## aqueous [Ga(C6H4O2)(OH)(H2O)3], octahedral, singlet, ligand bound by 2 phenolic O; ligand, in any protonation state: catecholate
ωB97M-V/SMD//B3LYP-D4 with no outer waters results
Wiberg bond order from Ga to the ligand's phenolic O: 0.51
Wiberg bond order of the Ga–hydroxide bond: 0.65
lowest Wiberg index between gallium and an aqua ligand: 0.29
largest Wiberg index between gallium and any aqua ligand: 0.30